Formula; Symmetry; Case; Theory; Remark; Result
the reaction Al(C2H5)2Cl* → Al(C2H5)Cl* + C2H5* on Al-terminated Al3Ta(110); -; -; optB88-vdW//rev-vdW-DF2; "the same calculation in rev-vdW-DF2 missed its lab check; no saddle was found on the path; the top lies below the separated reactants or products"; "energy of the proposed path's top above the adsorbed reactant 0.03 eV; energy of the proposed path's top relative to the gas-phase reactant -1.66 eV"
amorphous Al2O3 with 7.2 OH per nm²; -; reaction O-H* + BCl3 → O-BCl2* + HCl, 1.11 nm² cell, gas at 10 Pa; transition-state theory on rev-vdW-DF2//r2SCAN+rVV10; "this method missed its lab check on sticking probabilities; a lower path may exist; includes a surface proton's move; one patch of a glass that a learned potential made; other bonds change too; the saddle may be that of another motion; the slab has a lower form; with estimated vibrations"; "log10 of the net rate per site in s⁻¹, ignoring competing reactions (150 °C) 4.3; log10 of the net rate per site in s⁻¹, ignoring competing reactions (250 °C) 4.3; log10 of the net rate per site in s⁻¹, ignoring competing reactions (350 °C) 4.3; log10 of the net rate per site in s⁻¹, ignoring competing reactions (450 °C) 4.2"
a-InGaZnO (In:Ga:Zn = 1:3:2); -; "O atom (bonded to 1 In, 1 Ga and 1 Zn; 3.57 Å from the defect) at interstitial H (charge -1; as H on metal; nearest metals Zn at 1.7 Å, Zn at 2.1 Å, Ga at 2.5 Å, In at 3.2 Å and Zn at 3.4 Å)"; HSE06 on r2SCAN geometries; "such values missed their lab check; a learned potential made the glass; usually not the lowest form at this charge"; quadrupole coupling C_Q of ¹⁷O 5.26 MHz
monoclinic gallium oxide; -; vacancy-fluorine pair (VGa–FO), charge 0, spin 1, on the Ga site with 4 O at a mean 1.84 Å and the O site with 3 Ga at a mean 1.91 Å, about C1 symmetry, nucleus: Ga with 4 O at 1.83 to 1.87 Å, 3.53 Å from the atom with the most spin; DD-PBE0 on HSE06 geometries; the isotropic part lacks core polarization; "isotropic ⁶⁹Ga hyperfine coupling a -26.1 MHz; axial ⁶⁹Ga hyperfine coupling b (A∥ = a + 2b) 0.56 MHz"
a-Al₂O₃/a-InGaZn₄O₇ stack; -; "O atom (bonded to 4 Zn at 1.94 to 2.03 Å; 1.8 Å into the amorphous InGaZn4O7 from the interface) in a stack"; PBEsol ΔSCF on HSE06 geometries; "atoms' shifts narrowly missed their lab check; one small model of the interface"; "core-level O 1s binding-energy shift (relative to the mean line inside the amorphous InGaZn4O7) 0.98 eV; initial-state part of the O 1s shift (relative to the mean line inside the amorphous InGaZn4O7) 0.86 eV; final-state (screening) part of the O 1s shift (relative to the mean line inside the amorphous InGaZn4O7) 0.12 eV"
HfO₂(001) (monoclinic, hydroxylated, 7.6 bridging OH/nm²); -; band of the O-H stretch of hydrogen-bonded OH bonded to two Hf (2 modes per cell) at the reacting site before the step O-H* + SiMe3(NMe2) → O-SiMe3* + HNMe2, lateral cell size 1.1 nm²; DFT (PBEsol); -; mean length of the stretching bonds 1.002 Å
am-InGaZnO₄ with a surface OH concentration of 6.9 per nm²; -; "N atom (in H8NSi3; bonded to 3 Si) of reacted trisilylamine (split into H8NSi3 (on O) and H (on Ga)), surface coverage 0.86 nm⁻²"; HSE06 ΔSCF on r2SCAN+rVV10 geometries; "not checked against measurements; one small patch, and a learned potential made the glass; the surface is metastable, as it has a lower form; other products may be lower"; core-level N 1s binding-energy shift (relative to N bonded to 3 Si in gaseous SiH3(NSi2H6)) -1.19 eV
aqueous [Cu(H₂O)₆]³⁺ ion; -; octahedral, S = 1; ωB97M-V/SMD//B3LYP-D4 with no outer waters; -; "HOMO energy -12.891 eV; LUMO energy (may be a diffuse state) -4.329 eV; continuum solvation energy -2026.1 kJ/mol; dipole moment (about the center of mass) 0.04 D"
aqueous [MoO3(C9H6NO)(H2O)]⁻; -; "distorted octahedral, singlet, ligand bound by 1 phenolic O and 1 ring N; ligand, in any protonation state: 8-hydroxyquinolinate"; ωB97M-V/SMD//B3LYP-D4 with no outer waters; -; "HOMO energy -7.917 eV; LUMO energy (may be a diffuse state) 0.017 eV; continuum solvation energy -344.4 kJ/mol; dipole moment (about the center of mass) 20.11 D"
a-InGaZnO (In:Ga:Zn = 10:1:1); -; O atom (bonded to 3 In at 2.08 to 2.19 Å), pristine, quenched model 3; r2SCAN with semicore states; "such values missed their lab check; a learned potential made the glass"; quadrupole coupling C_Q of ¹⁷O 5.83 MHz
CaRh₂P₂; I4/mmm; cell and coordinates from the r²SCAN meta-GGA; r2SCAN meta-GGA; -; "ballistic conductance per area (across the (001) plane) 0.493 ×10¹⁵ S/m²; ballistic conductance per area (across the (100) plane) 0.299 ×10¹⁵ S/m²; ballistic conductance per area (across the (110) plane) 0.298 ×10¹⁵ S/m²; ballistic conductance per area (across the (101) plane) 0.329 ×10¹⁵ S/m²; ballistic conductance per area (across the (111) plane) 0.316 ×10¹⁵ S/m²"
fcc copper; -; copper-vacancy-assisted migration of copper-site cobalt, path: the lowest for long-range travel; r2SCAN meta-GGA; "a rival form or path lies close; the same calculation in PBEsol missed its lab check"; "migration volume (positive if pressure raises the barrier) 1.7 Å³; slope of the migration barrier with tensile biaxial strain in the (111) plane (minimum over orientations) -27 meV/%; slope of the migration barrier with tensile biaxial strain in the (111) plane (maximum over orientations) -17 meV/%; slope of the migration barrier with tensile strain under uniaxial stress along [100] (minimum over orientations) -62 meV/%; slope of the migration barrier with tensile strain under uniaxial stress along [100] (maximum over orientations) 27 meV/%"
clean cobalt (0001) surface; -; inhibitor layer of aniline (bound by aniline → C6H6N* + ½ H2), lateral cell area: 1.47 nm²; r2SCAN+rVV10; this method missed its lab check on layers' densities and losses; saturation coverage (until sites run out or further molecules gain over 1.2 eV less than the first) 2.0 molecules per nm²
W (tungsten); Im3̄m; under uniaxial strain perpendicular to (110), in-plane lattice parameters fixed; r2SCAN meta-GGA; past the first instability in r2SCAN; "volume change (at 24% tensile strain) 24.0 %; volume change (at 27% tensile strain) 27.0 %; volume change (at 30% tensile strain) 30.0 %; volume change (at 33% tensile strain) 33.0 %"
reaction Ni(EtCp)2* → Ni(cyclo[C(CHCH3)CHCHCHCH])(EtCp)* + H* on Al/Ni-terminated NiAl(110); -; -; optB88-vdW//rev-vdW-DF2; the same calculation in rev-vdW-DF2 missed its lab check; "activation barrier from the adsorbed reactant 0.95 eV; energy of the transition state relative to the gas-phase reactant -0.19 eV"
the gas-phase abstraction SiHCl3 + OH → SiCl3 + H2O; -; -; ωB97X-D3(BJ); -; "reaction entropy at 298 K and 1 bar 10.8 J/(mol K); zero-point contribution to the reaction enthalpy 9.2 kJ/mol"
amorphous SiBCN with 8 at.% H (Si₂₈B₂₄N₅₄C₈H₁₀ model); -; reaction B-C + H2O → B-OH + H-C of one molecule with one B-C bond, lowest located in a site search for this bond type; r2SCAN+rVV10; "barely checked against measurements; the glass is a bond-switching model; this glass's gap and easiest reactions may be those of defects; probably about 0.2 eV too low, to judge by coupled cluster on molecules; the molecule may have easier ways to react"; transition-state energy (relative to the free gas and the empty glass) -0.11 eV
WCl6 adsorbed on bare TiN(100); -; coverage 0.86 per nm², intact; r2SCAN+rVV10; at best metastable, as a reacted form is lower in r2SCAN+rVV10; "deformation energy of the surface 0.69 eV; deformation energy of the adsorbate 1.79 eV; interaction energy of the deformed adsorbate and surface -7.19 eV; nonlocal dispersion term of the adsorption energy -0.67 eV"
reaction Rh(CH3CH(CH2)CH3)F3* → Rh(CH3CH(CH2)CH3)F2* + F* on Al/Rh-terminated RhAl(110); -; -; RPBE//rev-vdW-DF2; this method puts whole depositions too far uphill; reaction energy (each species adsorbed separately) -0.42 eV
the reaction SiHBr* → SiBr* + H* on Si-terminated C54-TiSi2(111); -; -; harmonic transition-state theory on r2SCAN+rVV10//rev-vdW-DF2; the same calculation in rev-vdW-DF2 missed its lab check on barriers; "log10 of the forward rate constant in s⁻¹ (200 °C) 6.9; log10 of the forward rate constant in s⁻¹ (300 °C) 7.9; log10 of the forward rate constant in s⁻¹ (400 °C) 8.7; log10 of the backward rate constant in s⁻¹ (300 °C, per site at unit coverages) 8.9"
Nb (niobium); Im3̄m; O interstitial at the (112) CTB, with an in-plane translation away from the ideal structure; r2SCAN meta-GGA; "not checked against measurements; may be too low, as whole planes slid; may not be converged with the cell's size"; segregation energy (on the lowest site in the fault, negative if bound) 0.158 eV
RuAl; Pm-3m; (3 3 -1) surface, unreconstructed, vicinal to (110), second lowest-energy edge termination in PBEsol at midway chemical potentials, whose least coordinated atom is Ru with 7 neighbours, with 0.5 fewer Al atoms per period than the crystal and its terraces would have; LDA on rescaled PBEsol geometries; not checked against measurements; surface energy (chemical potentials midway between the pure elements' limits) 3.26 J/m²
tetragonal barium titanate; P4mm; nickel on the titanium site (NiTi), each chemical potential set to the energy per atom of the pure element; rev-vdW-DF2 with HSE06 band edges; "the perfect host is probably unstable at 0 K; not checked against measurements"; "formation energy with Fermi level in mid gap 7.85 eV; most stable charge with Fermi level in mid gap -2 e"
wurtzite AlN; P63mc; interstitial Si, charge +4; r2SCAN meta-GGA; rough, as an atom is too loosely held to be harmonic; "on-site force constant of Si (softest direction) 18.2 eV/Å²; on-site force constant of Si (intermediate direction) 25.6 eV/Å²; on-site force constant of Si (stiffest direction) 52.6 eV/Å²"